First-principles data

## BiSb(BO3)2 [P1]
DFT (r2SCAN) results
formation energy: -1.95 eV/atom